Relaxed structures from a DFT study of these cases:
- interstitial P in TiSi2 (Fddd)
- a neutral Si vacancy in TiSi2 (Fddd)
- P trapped at a vacancy of Si in TiSi2 (Fddd)
- a neutral Ti vacancy in TiSi2 (Fddd)
- P trapped at a vacancy of Ti in TiSi2 (Fddd)
- P migration by the interstitial mechanism in TiSi2 (Fddd); at rest P takes a site of Si and pushes that atom out, with a the shortest axis and c the longest

They can include metastable forms, forms that only their symmetry keeps from distorting, and reference structures, such as a clean host or a free molecule. Many lattices were held, and may come from another functional. Learned potentials proposed many of the starting structures, and made any amorphous part.

A supercell (1 P, 64 Si and 32 Ti atoms), relaxed in r2SCAN:
97
Lattice="0 8.2339 8.5237 0 -8.2339 8.5237 9.5627 -8.2339 0" pbc="T T T"
Si 8.326 -9.01 2.116
Ti 8.337 -6.253 2.144
Si 5.952 -4.826 2.127
Si 3.575 -3.397 2.126
Ti 1.196 -1.997 2.13
P 1.196 0.725 2.131
Ti 7.192 -4.114 4.249
Ti 0.015 -0.038 4.208
Si 7.18 -9.573 4.274
Ti 4.784 -8.226 4.269
Si 7.114 -6.943 4.261
Si 4.793 -5.461 4.254
Ti 2.392 -4.118 4.257
Si 0.01 -2.781 4.253
Si 4.785 -2.788 4.257
Si 2.411 -1.351 4.276
Si 2.406 1.343 4.264
Si 9.367 -5.733 4.493
Si 3.621 -4.782 6.344
Si 8.378 -13.075 6.415
Ti 8.371 -10.294 6.382
Si 5.977 -8.962 6.392
Si 3.58 -7.541 6.397
Si 8.374 -7.541 6.387
Ti 1.172 -6.197 6.363
Ti 5.977 -6.186 6.392
Si 8.334 -4.782 6.441
Si 1.174 -3.438 6.387
Si 5.977 -3.399 6.392
Ti 3.601 -2.058 6.382
Ti 8.353 -2.058 6.403
Si 1.198 -0.731 6.379
Si 5.977 -0.713 6.392
Si 3.597 0.715 6.398
Ti 1.22 2.037 6.421
Si 1.218 4.796 6.397
Si 2.587 -5.732 8.291
Si 7.086 -10.982 8.438
Si 2.321 -2.613 8.411
Si 9.549 -15.124 8.521
Si 7.157 -13.688 8.537
Si 4.774 -9.572 8.512
Si 9.53 -9.536 8.512
Ti 7.17 -8.226 8.515
Si 4.841 -6.942 8.524
Si 9.556 -6.877 8.525
Si 7.161 -5.46 8.53
Ti 4.762 -4.112 8.536
Si 7.169 -2.787 8.528
Si 9.543 -1.35 8.509
Si 4.794 -1.314 8.512
Ti 2.38 0.023 8.521
Ti 7.17 0.007 8.522
Si 4.774 1.355 8.518
Si 2.391 2.792 8.53
Ti 0 4.117 8.527
Ti 4.766 4.111 8.514
Si 2.382 5.454 8.531
Ti 9.562 -12.344 8.584
Ti 2.376 -8.271 8.576
Si 2.137 -4.375 10.032
Si 8.116 -11.376 10.517
Ti 3.617 -6.252 10.641
Si 3.595 -0.652 10.639
Si 5.954 0.729 10.641
Ti 5.945 -10.256 10.652
Si 3.627 -9.01 10.668
Si 8.359 -8.886 10.669
Si 5.999 -7.505 10.668
Ti 8.369 -6.162 10.654
Si 6.002 -4.826 10.657
Si 8.379 -3.397 10.658
Ti 1.196 -2.002 10.654
Ti 6.01 -2.022 10.657
Si 1.195 0.758 10.654
Ti 3.585 2.072 10.655
Si 1.196 3.422 10.654
Si 3.837 -3.138 10.791
Si 0.256 -4.376 11.276
Ti 2.393 -4.111 12.725
Si 7.16 -9.548 12.797
Ti 4.784 -8.227 12.787
Si 7.179 -6.88 12.79
Si 4.797 -5.454 12.771
Ti 7.189 -4.124 12.795
Si 2.424 -1.302 12.796
Ti 0.011 0.022 12.787
Si 2.398 1.356 12.783
Si 0.001 2.791 12.778
Si 4.868 -2.75 12.871
Si 0.069 -2.614 12.897
Si 8.357 -7.519 14.911
Ti 5.977 -6.175 14.916
Si 3.576 -4.84 14.894
Si 5.978 -3.454 14.916
Ti 3.583 -2.06 14.926
Si 1.194 -0.731 14.93

A supercell (1 P, 64 Si and 32 Ti atoms), relaxed in r2SCAN:
97
Lattice="0 8.2339 8.5237 0 -8.2339 8.5237 9.5627 -8.2339 0" pbc="T T T"
Ti 4.781 -4.118 0
Si 8.306 -8.982 2.134
Ti 8.382 -6.204 2.142
Si 5.972 -4.842 2.132
Si 3.583 -3.401 2.135
Ti 1.192 -2.007 2.128
P 1.182 0.75 2.123
Ti 2.38 -4.12 4.248
Ti 0.018 0.014 4.208
Si 7.164 -9.578 4.273
Si 7.164 -6.895 4.276
Si 4.803 -5.499 4.258
Si 9.554 -5.471 4.271
Ti 7.171 -4.116 4.257
Si 0.005 -2.768 4.253
Si 4.778 -2.79 4.26
Si 2.403 -1.349 4.264
Ti 4.76 -0.015 4.295
Si 2.42 1.333 4.26
Si 3.391 -7.826 6.185
Si 8.446 -4.804 6.316
Si 3.657 -4.67 6.278
Si 8.369 -13.082 6.398
Ti 8.37 -10.294 6.387
Si 5.967 -8.941 6.41
Si 8.39 -7.524 6.379
Ti 1.216 -6.173 6.411
Si 1.18 -3.372 6.374
Si 6.008 -3.365 6.388
Ti 8.367 -2.056 6.387
Ti 3.596 -2.035 6.391
Si 1.198 -0.707 6.373
Si 5.983 -0.707 6.397
Si 3.591 0.727 6.409
Ti 1.209 2.051 6.378
Si 1.21 4.837 6.388
Ti 5.974 -6.175 6.455
Si 3.81 -6.44 7.9
Si 7.429 -5.246 8.392
Si 9.518 -15.125 8.505
Si 7.162 -13.68 8.538
Ti 9.524 -12.314 8.523
Si 7.166 -11.033 8.509
Si 4.792 -9.601 8.515
Ti 7.235 -8.276 8.529
Ti 4.773 -4.069 8.524
Si 2.381 -2.688 8.504
Si 7.18 -2.725 8.539
Si 0.016 -1.328 8.505
Si 4.782 -1.304 8.525
Si 9.523 -1.342 8.527
Ti 2.391 0.015 8.521
Ti 7.169 0.014 8.521
Si 0.028 1.343 8.516
Si 4.782 1.354 8.524
Si 2.397 2.786 8.515
Ti 0.031 4.149 8.521
Si 2.391 5.43 8.54
Ti 2.305 -8.287 8.566
Si 2.16 -5.129 8.642
Si 5.691 -6.45 9.142
Ti 5.982 -10.347 10.649
Si 3.651 -8.981 10.639
Ti 3.547 -6.184 10.591
Ti 8.352 -6.176 10.645
Si 1.188 0.72 10.648
Si 5.973 0.729 10.646
Ti 3.587 2.06 10.65
Si 1.194 3.395 10.648
Si 8.351 -11.629 10.659
Si 8.429 -9.006 10.655
Si 1.108 -4.795 10.73
Si 3.556 -3.356 10.666
Si 8.383 -3.383 10.666
Ti 1.191 -2.047 10.656
Ti 5.964 -2.043 10.656
Si 3.578 -0.704 10.65
Si 5.922 -4.676 10.752
Si 6.17 -7.819 10.869
Si 2.366 1.385 12.748
Si 7.173 -9.595 12.79
Si 7.196 -6.846 12.827
Si 4.765 -5.489 12.776
Ti 2.388 -4.121 12.788
Ti 7.183 -4.121 12.797
Si 0.001 -2.793 12.784
Si 4.784 -2.791 12.793
Si 2.39 -1.365 12.78
Ti 0.002 -0.008 12.785
Ti 4.803 -0.016 12.757
Si 0.004 2.777 12.788
Si 8.369 -7.522 14.912
Ti 5.975 -6.173 14.921
Si 3.588 -4.846 14.913
Si 5.978 -3.397 14.914
Ti 3.579 -2.114 14.926
Si 1.136 -0.777 14.919

A supercell (1 P, 64 Si and 32 Ti atoms), relaxed in r2SCAN:
97
Lattice="0 8.2339 8.5237 0 -8.2339 8.5237 9.5627 -8.2339 0" pbc="T T T"
Si 8.311 -8.997 2.133
Ti 8.399 -6.203 2.134
Si 5.981 -4.867 2.131
Si 3.579 -3.512 2.11
Ti 1.161 -2.048 2.128
P 1.191 0.76 2.136
Si 3.418 -1.096 2.27
Si 7.18 -6.897 4.248
Ti 0.008 0.027 4.218
Si 9.557 -11.007 4.262
Si 7.162 -9.565 4.268
Ti 4.783 -8.23 4.261
Si 4.779 -5.474 4.256
Si 9.55 -5.427 4.281
Ti 2.39 -4.119 4.266
Ti 7.164 -4.131 4.262
Si 4.753 -2.818 4.276
Si 2.32 -1.35 4.345
Si 2.406 1.347 4.28
Si 8.371 -13.045 6.4
Ti 8.37 -10.292 6.382
Si 5.999 -8.908 6.388
Si 3.552 -7.566 6.367
Si 8.366 -7.511 6.398
Ti 1.195 -6.166 6.394
Ti 6 -6.16 6.361
Si 3.591 -4.813 6.38
Si 8.364 -4.835 6.402
Si 1.195 -3.379 6.39
Si 5.984 -3.387 6.398
Ti 3.587 -2.055 6.399
Ti 8.378 -2.054 6.403
Si 1.188 -0.662 6.383
Si 5.959 -0.68 6.394
Si 3.604 0.722 6.385
Ti 1.195 2.061 6.39
Si 1.196 4.833 6.393
Si 4.589 -6.584 8.312
Si 4.857 -9.734 8.409
Si 0.088 -1.371 8.436
Si 9.556 -15.13 8.514
Si 7.182 -13.698 8.536
Si 7.208 -11.045 8.515
Si 7.16 -5.467 8.542
Si 2.337 -5.361 8.503
Ti 0.003 -4.119 8.521
Ti 4.776 -4.06 8.529
Si 2.404 -2.771 8.519
Si 7.174 -2.778 8.521
Si 4.785 -1.328 8.525
Si 9.553 -1.335 8.518
Ti 2.404 0.009 8.512
Ti 7.174 0.005 8.525
Si 0.014 1.348 8.523
Si 4.783 1.33 8.533
Si 2.398 2.766 8.516
Ti 0.002 4.115 8.522
Ti 4.795 4.092 8.518
Si 2.375 5.433 8.512
Ti 2.393 -8.227 8.589
Ti 7.169 -8.235 8.581
Si 5.013 -7.96 10.037
Si 8.629 -9.171 10.513
Ti 3.491 -6.117 10.641
Si 8.365 -3.379 10.641
Si 1.211 3.396 10.642
Si 8.377 -11.686 10.67
Ti 5.972 -10.341 10.653
Ti 8.43 -6.124 10.666
Si 1.173 -4.821 10.668
Si 5.979 -4.81 10.652
Si 3.594 -3.366 10.667
Ti 1.23 -2.084 10.655
Ti 5.975 -2.06 10.657
Si 3.595 -0.724 10.65
Si 1.224 0.722 10.651
Si 5.976 0.706 10.654
Ti 3.591 2.043 10.654
Si 6.902 -7.964 11.27
Ti 4.776 -8.239 12.73
Ti 9.55 -8.23 12.776
Si 4.794 -5.455 12.76
Ti 2.388 -4.117 12.783
Ti 7.178 -4.062 12.78
Si 0.015 -2.793 12.798
Si 4.779 -2.776 12.791
Si 2.39 -1.326 12.784
Si 2.385 1.345 12.784
Si 0.061 2.833 12.793
Si 7.111 -9.731 12.888
Si 7.352 -6.59 12.996
Si 8.386 -7.561 14.947
Ti 5.956 -6.152 14.948
Si 3.583 -4.834 14.908
Si 5.973 -3.385 14.912
Ti 3.573 -2.059 14.907
Si 1.2 -0.715 14.927

A supercell (1 P, 64 Si and 32 Ti atoms), relaxed in r2SCAN:
97
Lattice="0 8.2339 8.5237 0 -8.2339 8.5237 9.5627 -8.2339 0" pbc="T T T"
Si 8.366 -8.97 2.126
Ti 8.397 -6.155 2.126
Si 5.964 -4.827 2.138
Si 3.588 -3.39 2.119
Ti 1.198 -2.068 2.124
Si 1.194 0.691 2.131
Si 9.539 -10.966 4.223
Ti 9.552 -8.231 4.243
Ti 2.412 -4.139 4.227
Si 7.18 -9.573 4.268
Ti 4.793 -8.234 4.271
Si 7.171 -6.892 4.253
Si 4.784 -5.461 4.265
Si 9.535 -5.454 4.277
Ti 7.17 -4.123 4.264
Si 4.77 -2.787 4.281
Si 2.411 -1.383 4.254
Ti 4.78 -0.004 4.258
Si 2.393 1.293 4.267
Si 1.007 -3.709 6.177
Si 6.059 -0.687 6.318
Si 1.269 -0.541 6.271
Si 8.313 -13.122 6.402
Ti 8.392 -10.29 6.412
Si 5.98 -8.962 6.397
Si 3.588 -7.513 6.391
Si 8.356 -7.495 6.376
Ti 1.193 -6.23 6.4
Ti 5.979 -6.176 6.393
Si 3.586 -4.822 6.397
Si 8.37 -4.821 6.394
Si 5.991 -3.403 6.396
Ti 8.381 -2.067 6.385
Si 3.624 0.758 6.39
Ti 1.204 2.082 6.386
Si 1.2 4.846 6.387
Ti 3.588 -2.052 6.451
Si 1.424 -2.307 7.877
Si 5.032 -1.114 8.399
Si 7.155 -13.689 8.543
Si 7.136 -11.003 8.523
Si 4.771 -9.568 8.525
Ti 2.39 -8.233 8.523
Ti 7.134 -8.194 8.525
Si 0.003 -6.955 8.522
Si 4.776 -6.924 8.523
Si 9.556 -6.833 8.503
Si 2.417 -5.485 8.503
Si 7.194 -5.45 8.509
Ti 4.844 -4.172 8.534
Si 7.2 -2.778 8.523
Ti 2.391 0.045 8.522
Ti 7.207 0.032 8.524
Si 4.794 1.394 8.54
Si 2.393 2.806 8.519
Ti 0.006 4.126 8.52
Si 2.393 5.466 8.518
Si 0.011 6.897 8.517
Ti 9.516 -12.417 8.561
Si 9.302 -9.319 8.679
Si 3.299 -2.35 9.127
P 1.212 -4.852 10.619
Ti 1.184 -2.104 10.592
Ti 5.971 -2.057 10.649
Si 1.19 3.404 10.647
Si 8.301 -11.597 10.653
Ti 5.957 -10.297 10.665
Si 3.585 -8.962 10.651
Si 8.267 -8.919 10.747
Si 5.96 -7.515 10.664
Ti 3.561 -6.204 10.653
Ti 8.366 -6.176 10.658
Si 6.053 -4.897 10.656
Si 8.364 -3.402 10.65
Si 3.531 -0.573 10.749
Si 1.166 0.746 10.662
Si 5.991 0.736 10.666
Ti 3.578 2.072 10.654
Si 3.848 -3.669 10.877
Si 9.556 -11.012 12.774
Si 7.164 -9.631 12.794
Ti 9.561 -8.234 12.793
Si 7.17 -6.906 12.788
Si 4.781 -5.486 12.789
Ti 2.347 -4.154 12.76
Ti 7.175 -4.128 12.791
Si 4.827 -2.713 12.842
Si 2.368 -1.386 12.776
Si 2.395 1.323 12.789
Si 0 2.751 12.78
Si 8.377 -7.514 14.908
Ti 5.979 -6.167 14.915
Si 3.584 -4.817 14.903
Si 5.987 -3.406 14.925
Ti 3.583 -2.054 14.917
Si 1.201 -0.731 14.912
Ti 4.778 -4.113 17.041

A supercell (1 P, 64 Si and 32 Ti atoms), relaxed in r2SCAN:
97
Lattice="0 8.2339 8.5237 0 -8.2339 8.5237 9.5627 -8.2339 0" pbc="T T T"
Ti 4.765 -4.109 0.007
Si 8.368 -8.927 2.127
Ti 8.405 -6.149 2.135
Si 5.971 -4.771 2.134
Ti 1.22 -2.046 2.1
Si 1.203 0.704 2.135
Si 3.577 -3.389 2.15
Si 9.383 -10.703 4.052
Si 7.188 -6.897 4.247
Si 4.874 -5.491 4.179
Si 7.116 -9.515 4.263
Ti 4.786 -8.232 4.26
Si 9.543 -5.44 4.289
Ti 2.394 -4.12 4.324
Ti 7.189 -4.111 4.256
Si 4.799 -2.77 4.265
Si 2.383 -1.346 4.282
Ti 4.785 0 4.264
Ti 0.001 0.06 4.267
Si 2.401 1.303 4.271
Si 0.256 -3.853 5.773
Si 3.854 -5.05 6.251
Ti 8.307 -10.239 6.386
Si 5.959 -8.956 6.407
Si 3.599 -7.563 6.412
Si 8.378 -7.489 6.403
Ti 1.195 -6.219 6.397
Ti 6.014 -6.21 6.393
Si 8.371 -4.835 6.399
Si 6.01 -3.394 6.392
Ti 8.372 -2.064 6.396
Ti 3.653 -2.009 6.405
Si 1.196 -0.698 6.397
Si 5.999 -0.722 6.38
Si 3.586 0.746 6.386
Ti 1.198 2.059 6.392
Si 1.203 4.829 6.384
Si 8.105 -13.29 6.553
Si 2.129 -3.844 7.027
Si 9.529 -15.192 8.521
Si 7.146 -10.998 8.516
Si 4.772 -9.579 8.528
Ti 2.383 -8.248 8.526
Ti 7.173 -8.23 8.526
Si 4.801 -6.917 8.548
Si 7.171 -5.444 8.522
Ti 0.007 -4.133 8.518
Ti 4.766 -4.115 8.513
Si 7.169 -2.773 8.522
Si 0.017 -1.35 8.512
Si 4.851 -1.28 8.528
Si 9.559 -1.35 8.521
Ti 7.173 -0.003 8.527
Ti 2.398 0.062 8.519
Si 0.002 1.339 8.527
Si 4.77 1.343 8.53
Si 2.39 2.789 8.521
Ti 0.006 4.12 8.52
Si 2.395 5.45 8.513
Si 7.081 -13.729 8.62
Si 2.36 -5.626 8.611
Si 2.594 -2.454 8.735
Si 8.326 -11.581 10.642
Ti 8.357 -6.173 10.643
P 1.187 -4.832 10.638
Si 8.348 -3.439 10.618
Ti 3.588 2.061 10.649
Ti 5.975 -10.283 10.655
Si 3.592 -8.953 10.66
Si 8.372 -8.945 10.652
Si 5.982 -7.521 10.66
Ti 3.575 -6.152 10.674
Si 5.985 -4.832 10.656
Si 3.667 -3.399 10.695
Ti 1.173 -2.092 10.686
Ti 5.983 -2.045 10.659
Si 3.588 -0.691 10.662
Si 1.191 0.722 10.653
Si 5.978 0.732 10.653
Si 1.218 3.437 10.653
Ti 2.37 -4.129 12.737
Si 0.069 2.614 12.678
Si 9.549 -11.011 12.805
Si 7.183 -9.579 12.781
Si 7.16 -6.907 12.774
Si 4.782 -5.446 12.788
Ti 7.191 -4.114 12.803
Si 4.8 -2.765 12.801
Si 2.394 -1.351 12.784
Ti 0.009 -0.013 12.789
Si 2.422 1.305 12.782
Si 8.354 -7.566 14.899
Ti 5.942 -6.204 14.918
Si 3.57 -4.834 14.908
Si 5.947 -3.399 14.922
Ti 3.582 -2.06 14.914
Si 1.198 -0.75 14.916

A supercell (1 P, 64 Si and 32 Ti atoms), relaxed in r2SCAN:
97
Lattice="0 8.2339 8.5237 0 -8.2339 8.5237 9.5627 -8.2339 0" pbc="T T T"
Si 8.358 -8.946 2.142
Ti 8.388 -6.165 2.139
Si 5.971 -4.845 2.131
Si 3.585 -3.398 2.131
Ti 1.195 -2.07 2.13
Si 1.185 0.684 2.128
Ti 2.378 -4.119 4.248
Si 9.561 -11.004 4.266
Si 7.177 -9.573 4.273
Si 7.162 -6.905 4.274
Si 4.802 -5.498 4.258
Si 9.545 -5.503 4.278
Ti 7.172 -4.124 4.26
Si 4.776 -2.793 4.258
Si 2.388 -1.343 4.255
Ti 0.002 0.004 4.261
Ti 4.759 -0.024 4.294
Si 2.406 1.295 4.255
Si 3.403 -7.82 6.177
Si 8.449 -4.8 6.323
Si 3.651 -4.675 6.281
Si 8.378 -13.079 6.413
Ti 8.371 -10.29 6.399
Si 5.967 -8.943 6.412
Si 8.383 -7.52 6.395
Ti 1.217 -6.176 6.41
Si 1.177 -3.374 6.383
Si 6.009 -3.364 6.389
Ti 8.368 -2.057 6.395
Ti 3.596 -2.039 6.389
Si 1.203 -0.709 6.387
Si 5.985 -0.705 6.398
Si 3.59 0.731 6.403
Ti 1.21 2.051 6.379
Si 1.214 4.835 6.376
Ti 5.977 -6.172 6.456
Si 3.83 -6.445 7.903
Si 7.433 -5.237 8.396
Si 9.538 -15.16 8.518
Si 7.168 -13.69 8.537
Si 7.156 -11.031 8.51
Si 4.78 -9.595 8.519
Ti 2.327 -8.294 8.512
Ti 7.236 -8.281 8.538
Ti 4.778 -4.073 8.523
Si 2.392 -2.696 8.498
Si 7.183 -2.725 8.545
Si 0.024 -1.33 8.517
Si 4.785 -1.305 8.522
Si 9.544 -1.334 8.539
Ti 2.396 0.014 8.521
Ti 7.172 0.006 8.525
Si 0.031 1.34 8.521
Si 4.784 1.353 8.523
Si 2.4 2.783 8.513
Ti 0.037 4.153 8.524
Si 2.4 5.428 8.53
Ti 9.534 -12.318 8.568
Si 2.161 -5.154 8.643
Si 5.703 -6.446 9.153
Ti 5.976 -10.343 10.65
Si 3.6 -8.948 10.634
Ti 3.55 -6.15 10.604
Ti 8.352 -6.181 10.649
Si 3.578 -0.699 10.647
Si 1.191 0.707 10.649
Si 5.979 0.725 10.644
Ti 3.589 2.057 10.648
Si 1.194 3.381 10.65
Si 8.309 -11.594 10.668
Si 8.436 -9.001 10.662
P 1.127 -4.866 10.712
Si 8.383 -3.38 10.673
Si 3.611 -3.314 10.663
Ti 1.19 -2.109 10.659
Ti 5.971 -2.038 10.658
Si 5.923 -4.675 10.761
Si 6.173 -7.823 10.874
Ti 2.369 -4.132 12.735
Si 2.365 1.382 12.745
Si 9.546 -11.016 12.798
Si 7.173 -9.599 12.795
Si 7.197 -6.849 12.832
Si 4.761 -5.502 12.782
Ti 7.186 -4.123 12.806
Si 4.798 -2.786 12.798
Si 2.384 -1.365 12.771
Ti 0 -0.005 12.789
Ti 4.805 -0.018 12.752
Si 0.002 2.773 12.792
Si 8.373 -7.517 14.923
Ti 5.976 -6.17 14.923
Si 3.581 -4.841 14.899
Si 5.98 -3.399 14.916
Ti 3.58 -2.11 14.916
Si 1.137 -0.777 14.909
Ti 4.782 -4.12 17.042
